## breaking of the Si-O bond in SiF$_{3}$-OH with H$_{2}$PO$_{4}$⁻ as the aqueous etching species, 3 additional explicit H₂O, etchant at 1 mol L⁻¹, associative reaction path
ωB97M-V/SMD//B3LYP-D4 results
remark: this method missed its lab check
electronic part (gas phase) of the Gibbs activation barrier at 25 °C: -47.9 kJ mol⁻¹
implicit solvation term in ΔG‡ (25 °C): 95.8 kJ mol⁻¹
zero-point component ΔE$_{ZPE}$ of the Gibbs activation energy at 25 °C: -1.2 kJ mol⁻¹
finite-temperature enthalpy correction to the Gibbs free energy barrier (without ZPVE) at 25 °C: 1.4 kJ mol⁻¹
entropy correction (-TΔS) to the Gibbs activation energy at 25 °C: -4.5 kJ mol⁻¹

## aqueous cleavage of the Si-O bond of Si(CF$_{3}$)(OH)$_{2}$-OSiH$_{3}$ (a cluster model of a low-k film or a silane's monolayer) by water, associative route in pure H₂O, 3 explicit waters in addition to the reactants
ωB97M-V/SMD//B3LYP-D4 results
remark: this method missed its lab check
electronic part (gas phase) of the Gibbs activation barrier at 25 °C: -13.4 kJ mol⁻¹
implicit solvation term in ΔG‡ (25 °C): -10.5 kJ mol⁻¹
zero-point component ΔE$_{ZPE}$ of the Gibbs activation energy at 25 °C: 13.7 kJ mol⁻¹
finite-temperature enthalpy correction to the Gibbs free energy barrier (without ZPVE) at 25 °C: -5.2 kJ mol⁻¹
entropy correction (-TΔS) to the Gibbs activation energy at 25 °C: 57.5 kJ mol⁻¹